| Compound | System | Functional | Remark | Result |
|---|---|---|---|---|
| unpassivated θ-TaN(0001), Ta-terminated | ordered monolayer of the amine C10H6F17N (R-NH2 → RNH2*, R = 1H,1H,2H,2H-perfluorodecyl) | BEEF-vdW on rev-vdW-DF2 geometries | this kind of calculation missed its lab check | surface coverage that minimizes the energy per molecule (out of 2.69, 3.36 and 3.84) 3.36 molecules/nm² |
| bare monoclinic ZrO2(001) | ordered monolayer of the alcohol C10H5F17O (R-OH → RO* + H*, R = 1H,1H,2H,2H-perfluorodecyl, H* on a surface anion) | rev-vdW-DF2 | this kind of calculation missed its lab check; at one density or more, the reference surface relaxed to a lower form | surface coverage that minimizes the energy per molecule (out of 1.86, 2.48 and 3.73) 1.86 molecules/nm² |
| hydroxylated α-Al2O3(0001) surface with 15.3 bridging OH groups per nm² | ordered monolayer of the silanetriol C11H27NO3Si (O-H* + R-Si(OH)3 → O-Si(OH)2R* + H2O, R = 11-aminoundecyl) | BEEF-vdW on rev-vdW-DF2 geometries | this kind of calculation missed its lab check; the silanes aren't cross-linked | grafting density that minimizes the energy per molecule (candidates 3.41 and 5.11) 3.41 molecules/nm² |
| bare TiN(100) | ordered monolayer of the amine C4H11N (R-NH2 → RNH2*, R = butyl) | BEEF-vdW on rev-vdW-DF2 geometries | this kind of calculation missed its lab check | surface coverage that minimizes the energy per molecule (out of 3.2, 3.74 and 4.48) 3.20 molecules/nm² |
| bare Pd(111) | ordered monolayer of the thiol C8H18S (R-SH → RS* + ½ H2, R = octyl) | rev-vdW-DF2 | this kind of calculation missed its lab check; r2SCAN+rVV10's magnetism here may be an artefact | surface coverage that minimizes the energy per molecule (out of 3.81, 4.36 and 5.09) 3.81 molecules/nm² |
| bare Ir(111) | ordered monolayer of the phosphonic acid C2H7O3P (R-PO(OH)2 → RPO3H* + ½ H2, R = ethyl) | optB88-vdW on rev-vdW-DF2 geometries | this kind of calculation missed its lab check | surface coverage that minimizes the energy per molecule (out of 3.93, 4.49 and 5.24) 3.93 molecules/nm² |
| bare CoSi2(111), ending in a Si-Co-Si trilayer | ordered monolayer of the thiol C4H10S (R-SH → RS* + ½ H2, R = butyl) | r2SCAN+rVV10 on rev-vdW-DF2 geometries | this kind of calculation missed its lab check | surface coverage that minimizes the energy per molecule (out of 3.28, 4.1 and 5.47) 3.28 molecules/nm² |
| bare monoclinic HfO2(001) substrate | ordered monolayer of the carboxylic acid C7HF5O2 (R-COOH → RCOO* + H*, R = pentafluorophenyl, H* on a surface anion) | rev-vdW-DF2 | this kind of calculation missed its lab check; at one density or more, includes a rearrangement of the surface; at one density or more, the reference surface relaxed to a lower form | surface coverage that minimizes the energy per molecule (out of 1.9, 2.53 and 3.79) 2.53 molecules/nm² |
| bare tetragonal SrTiO3(001), SrO-ended | ordered monolayer of the sulfonic acid C4H10O3S (R-SO3H → RSO3* + H*, R = butyl, H* on a surface anion) | rev-vdW-DF2 | this kind of calculation missed its lab check | surface coverage that minimizes the energy per molecule (out of 2.2, 3.3 and 4.95) 2.20 molecules/nm² |
| bare Re(0001) substrate | ordered monolayer of the thiol C12H26S (R-SH → RS* + ½ H2, R = dodecyl) | r2SCAN+rVV10 on rev-vdW-DF2 geometries | this kind of calculation missed its lab check | surface coverage that minimizes the energy per molecule (out of 3.81, 4.36 and 5.08) 3.81 molecules/nm² |
| bare Ag(111) substrate | ordered monolayer of the alcohol C10H5F17O (R-OH → RO* + ½ H2, R = 1H,1H,2H,2H-perfluorodecyl) | optB88-vdW on rev-vdW-DF2 geometries | this kind of calculation missed its lab check | surface coverage that minimizes the energy per molecule (out of 2.32, 2.78 and 3.47) 2.78 molecules/nm² |
| bare NiAl(110) | ordered monolayer of the thiol C11H24S (R-SH → RS* + ½ H2, R = undecyl) | rev-vdW-DF2 | this kind of calculation missed its lab check | grafting density that minimizes the energy per molecule (candidates 3.46 and 4.33) 3.46 molecules/nm² |
| bare β-Ga2O3(010) | ordered monolayer of the phosphonic acid C6H7O3P (R-PO(OH)2 → RPO3H* + H*, R = phenyl, H* on a surface anion) | optB88-vdW on rev-vdW-DF2 geometries | this kind of calculation missed its lab check; at one density or more, protons moved, so the layer isn't quite the equation's product; at one density or more, includes a rearrangement of the surface | surface coverage that minimizes the energy per molecule (out of 1.46, 2.91 and 4.37) 1.46 molecules/nm² |
| bare Ni(111) | ordered monolayer of the thiol C11H24S (R-SH → RS* + ½ H2, R = undecyl) | BEEF-vdW on rev-vdW-DF2 geometries | this kind of calculation missed its lab check | surface coverage that minimizes the energy per molecule (out of 3.85, 4.81 and 5.5) 3.85 molecules/nm² |
| uncoated AlN(10-10) substrate | ordered monolayer of the phosphonic acid C10H6F17O3P (R-PO(OH)2 → RPO3H* + H*, R = 1H,1H,2H,2H-perfluorodecyl, H* on a surface anion) | r2SCAN+rVV10 on rev-vdW-DF2 geometries | this kind of calculation missed its lab check; at one density or more, protons moved, so the layer isn't quite the equation's product | surface coverage that minimizes the energy per molecule (out of 2.16, 2.59 and 3.24) 3.24 molecules/nm² |
| H–Si(110) (one H on each surface Si) | ordered monolayer of the alkyne C8H6 (Si-H* + R-C≡CH → Si-CH=CHR*, R = phenyl) | BEEF-vdW on rev-vdW-DF2 geometries | this kind of calculation missed its lab check | grafting density that minimizes the energy per molecule (candidates 3.19 and 4.79) 3.19 molecules/nm² |
| bare Cu(100) substrate | ordered monolayer of the amine C10H6F17N (R-NH2 → RNH2*, R = 1H,1H,2H,2H-perfluorodecyl) | rev-vdW-DF2 | this kind of calculation missed its lab check | surface coverage that minimizes the energy per molecule (out of 2.25, 2.63 and 3.16) 2.25 molecules/nm² |
| bare Co(0001) substrate | ordered monolayer of the carboxylic acid C13H23F3O2 (R-COOH → RCOO* + ½ H2, R = 12,12,12-trifluorododecyl) | r2SCAN+rVV10 on rev-vdW-DF2 geometries | this kind of calculation missed its lab check | surface coverage that minimizes the energy per molecule (out of 3.17, 3.81 and 4.76) 4.76 molecules/nm² |
| bare Au(111) | ordered monolayer of the sulfonic acid C12H26O3S (R-SO3H → RSO3* + ½ H2, R = dodecyl) | rev-vdW-DF2 | this kind of calculation missed its lab check; without the herringbone reconstruction | surface coverage that minimizes the energy per molecule (out of 3.43, 3.92 and 4.58) 4.58 molecules/nm² |
| uncoated RuAl(110) substrate | ordered monolayer of the carboxylic acid C12H22O2 (R-COOH → RCOO* + ½ H2, R = undec-10-enyl) | rev-vdW-DF2 | this kind of calculation missed its lab check; r2SCAN+rVV10's magnetism here may be an artefact | surface coverage that minimizes the energy per molecule (out of 3.19, 3.99 and 5.32) 5.32 molecules/nm² |
| bare Nb(110) substrate | ordered monolayer of the thiol C8H18S (R-SH → RS* + ½ H2, R = octyl) | BEEF-vdW on rev-vdW-DF2 geometries | this kind of calculation missed its lab check | surface coverage that minimizes the energy per molecule (out of 3.72, 4.34 and 5.21) 3.72 molecules/nm² |
| bare Rh(111) substrate | ordered monolayer of the thiol C11H24S (R-SH → RS* + ½ H2, R = undecyl) | BEEF-vdW on rev-vdW-DF2 geometries | this kind of calculation missed its lab check | surface coverage that minimizes the energy per molecule (out of 4.02, 4.6 and 5.36) 4.02 molecules/nm² |
| bare Al(111) | ordered monolayer of the thiol C2H6S (R-SH → RS* + ½ H2, R = ethyl) | BEEF-vdW on rev-vdW-DF2 geometries | this kind of calculation missed its lab check | surface coverage that minimizes the energy per molecule (out of 3.63, 4.15 and 4.84) 3.63 molecules/nm² |
| uncoated GaN(10-10) substrate | ordered monolayer of the phosphonic acid C11H23O3P (R-PO(OH)2 → RPO3H* + H*, R = undec-10-enyl, H* on a surface anion) | r2SCAN+rVV10 on rev-vdW-DF2 geometries | this kind of calculation missed its lab check; at one density or more, protons moved, so the layer isn't quite the equation's product | surface coverage that minimizes the energy per molecule (out of 2.43, 3.04 and 4.06) 3.04 molecules/nm² |
| fully H-terminated diamond (111), i.e. one H atop each top-layer C | ordered monolayer of the alkyne C20H38 (C-H* + R-C≡CH → C-CH=CHR*, R = octadecyl) | BEEF-vdW on rev-vdW-DF2 geometries | this kind of calculation missed its lab check | surface coverage that minimizes the energy per molecule (out of 3.65, 4.56 and 5.21) 3.65 molecules/nm² |
| bare Ru(0001) substrate | ordered monolayer of the thiol C6H5F9S (R-SH → RS* + ½ H2, R = 1H,1H,2H,2H-perfluorohexyl) | optB88-vdW on rev-vdW-DF2 geometries | this kind of calculation missed its lab check | surface coverage that minimizes the energy per molecule (out of 2.27, 2.65 and 3.17) 2.65 molecules/nm² |
| uncoated MgO(100) substrate | ordered monolayer of the carboxylic acid C11H5F17O2 (R-COOH → RCOO* + H*, R = 1H,1H,2H,2H-perfluorodecyl, H* on a surface anion) | r2SCAN+rVV10 on rev-vdW-DF2 geometries | this kind of calculation missed its lab check | surface coverage that minimizes the energy per molecule (out of 2.84, 3.25 and 3.79) 3.79 molecules/nm² |
| bare rutile SnO2(110) | ordered monolayer of the thiol C6HF5S (R-SH → RS* + H*, R = pentafluorophenyl, H* on a surface anion) | BEEF-vdW on rev-vdW-DF2 geometries | this kind of calculation missed its lab check; sensitive to the slab's thickness | surface coverage that minimizes the energy per molecule (out of 1.86, 2.33 and 3.11) 1.86 molecules/nm² |
| clean wurtzite ZnO(10-10) | ordered monolayer of the sulfonic acid C8H18O3S (R-SO3H → RSO3* + H*, R = octyl, H* on a surface anion) | optB88-vdW on rev-vdW-DF2 geometries | this kind of calculation missed its lab check | surface coverage that minimizes the energy per molecule (out of 2.39, 2.98 and 3.98) 2.98 molecules/nm² |
| bare hexagonal La2O3(0001) | ordered monolayer of the sulfonic acid C18H38O3S (R-SO3H → RSO3* + H*, R = octadecyl, H* on a surface anion) | BEEF-vdW on rev-vdW-DF2 geometries | this kind of calculation missed its lab check; at one density or more, includes a rearrangement of the surface | surface coverage that minimizes the energy per molecule (out of 2.99, 3.74 and 4.99) 3.74 molecules/nm² |
| bare WC(0001), ending in W | ordered monolayer of the thiol C10H5F17S (R-SH → RS* + ½ H2, R = 1H,1H,2H,2H-perfluorodecyl) | rev-vdW-DF2 | this kind of calculation missed its lab check | surface coverage that minimizes the energy per molecule (out of 2.28, 2.73 and 3.42) 2.28 molecules/nm² |
| bare Ta(110) substrate | ordered monolayer of the alcohol C12H26O (R-OH → RO* + ½ H2, R = dodecyl) | rev-vdW-DF2 | this kind of calculation missed its lab check | surface coverage that minimizes the energy per molecule (out of 3.72, 4.35 and 5.21) 3.72 molecules/nm² |